DFT results

InBi [P4/nmm] | PBEsol + SOC | plasma energy ħω_p along a 2.0 eV | c-axis plasma frequency 1.5 eV
YNiC [P42/mmc] | r2SCAN | ρa(300 K) 6.2 micro-ohm cm | c-axis resistivity at 300 K 100 micro-ohm cm